Computed values

Within r²SCAN+U, SrV3O8 (space group C2/m) is found to have a bulk modulus B of 60 GPa. Within r2SCAN meta-GGA, the (011) surface plane of orthorhombic Sr2Si (space group Pnma) is found to have a γ_surf of 0.64 J/m2. Within r2SCAN meta-GGA, Mg2RuO4 (space group P4122) is found to have an average sound velocity v_m of 4.22 km/s, a maximum sound velocity over all directions of 7.71 km/s, a minimum sound velocity over all directions of 3.16 km/s, a characteristic acoustic impedance of the polycrystalline material of 34.4 MRayl and a Cahill's glass limit of the phonon thermal conductivity at 300 K of 1.33 W m⁻¹ K⁻¹. Within derived from G0W0@HSE06, ordered MgSe0.5S0.5 (space group R3m) is found to have an E_g(G0W0) − E_g(HSE06) of 1.20 eV.